SrTiF6 (space group Fm-3m, No. 225), Ti-site vanadium, site fraction 1/4 by r²SCAN => lattice constant a 8.567 Å, mean distance between the dopant and its 6 nearest neighbours 1.851 Å, volume change per atom -0.505 %
FrNa2AsS4(100) slab (space group I-42m, No. 121), 14.4 Å slab by r²SCAN+D3(BJ) => electron affinity χ 3.5 eV
Y3ScGe8 (space group C222, No. 21) by GGA-PBEsol => heat of formation -0.5 eV per atom
Mg5Y6Bi (space group Immm, No. 71), neutral Bi_{Mg} (site 1 of 3), supercell size: 24 atoms by HSE => density of states within about 0.4 eV of the Fermi energy 0.545 states/eV per atom
Mg2Ag2In, (100) film, about 8 Å thick (on the ordered crystal's own axes), with Au for the outermost Ag by GGA-PBEsol => work function 4.0 eV
wurtzite-stannite Cu2ZnSnS4 by optB86b-vdW => calculated widest DOS gap near the Fermi level EF 0.595 eV, calculated energy of the lowest unoccupied state relative to the highest occupied state 0.116 eV
Ti4RhBi2 (space group C2/c, No. 15), neutral Bi_{Rh}, supercell size: 28 atoms by r²SCAN => density of states within about 0.4 eV of the Fermi energy 1.005 states/eV per atom
Ir4Co6NiPtAl4 (space group Fmmm, No. 69) by MACE-MPA-0 (machine-learned potential) => bulk modulus B 194 GPa
MoAlSb(100) slab (space group I4mm, No. 107), 5.2 Å slab by PBEsol+DMFT => largest paramagnetic-state d-shell local moment at long times 0.318 μ_B, maximum instantaneous local moment of a d shell 1.771 μ_B, effective mass enhancement 1.138
Nb4VIr5(110) slab (space group P4/mmm, No. 123), 6.0 Å slab by r²SCAN+SOC => density of states within about 0.2 eV of the Fermi energy 0.968 states/eV per atom
Y6As5Bi (space group C2/m, No. 12), neutral H_{i}, supercell size: 36 atoms by r²SCAN => largest atomic shift in the host crystal 0.188 Å
MgHgPbSiP4 (space group I-4, No. 82) by r²SCAN => bulk modulus B 66 GPa